Calculated properties

When the initial uptake of MoCl5 after the inhibitor 3-hexyne (100 Pa; a full layer wherever it stays) on bare Mo(110) vs. AlN(0001) with every outermost Al atom capped, NH2:NH3 = 3:1 (P_prec = 10 Pa) is calculated with transition-state theory on optB88-vdW//r2SCAN+rVV10 (no better than guessing on published processes) (remark: r2SCAN+rVV10 missed its lab check on sticking probabilities; first steps on ideal surfaces, not a film's selectivity; the limits are for a further step that takes 1 s or no time; this approach missed its lab check on selectivity; uptake on AlN may be too low; uptake on Mo(110) is rough), the lower limit of log10 of the uptake rate on Mo(110) over that on AlN (400 °C) is -1.3, the lower limit of log10 of the uptake rate on Mo(110) over that on AlN (550 °C) is -3.4, the upper limit of log10 of the uptake rate on Mo(110) over that on AlN (400 °C) is 3.3 and the upper limit of log10 of the uptake rate on Mo(110) over that on AlN (550 °C) is 3.2.
When gaseous SiMe3(NCO)⁻ (doublet, anion of: (isocyanato)trimethylsilane) is calculated with ωB97X-D3(BJ) (remark: the ion is at best metastable), the Si-C distance (center to ligand) is 1.891 Å, the Si-N distance is 1.697 Å, the smallest C-Si-C angle is 106 degrees, the largest C-Si-C angle is 107 degrees, the smallest C-Si-N angle is 108 degrees and the largest C-Si-N angle is 114 degrees.
We ran ωB97M-V//ωB97X-D3(BJ) on the loss of Br⁻ from AlCl2Br on gas-phase electron attachment to leave neutral AlCl2 (remark: not checked against measurements) and found that its thermochemical threshold energy at 0 K is 1.00 eV.
We ran RPBE on rescaled r2SCAN geometries on a freestanding [110]-oriented nanowire, 0.46 nm in diameter, of cobalt disilicide (Fm-3m) (5 atoms per unit cell, composition Co2Si3, T = 300 K, transport along the wire axis) (remark: not checked against measurements; functionals differ widely on its moments) and found that its ballistic conductance (Fermi level shifted by -0.2 eV) is 3.75 G₀, its ballistic conductance (Fermi level shifted by -0.1 eV) is 3.54 G₀, its ballistic conductance (Fermi level shifted by +0.1 eV) is 2.00 G₀ and its ballistic conductance (Fermi level shifted by +0.2 eV) is 2.52 G₀.